Simulation summary

Q: What does HSE give for Zr$_2$Ni$_2$Li (space group P4/mbm, tetragonal)?
A: The theoretical band-gap energy is 0.00 eV.

Q: What does r²SCAN give for Mg substituting for Ca (next to 12 Au and 2 Ca) in Ca2Au3Bi (space group P6/mmm) (1 in 12)?
A: The unit-cell parameter a is 9.645 angstrom, the c-axis length is 3.557 angstrom, the mean distance between the dopant and its 14 nearest neighbours is 3.216 angstrom and the volume change per atom is -1.069 %.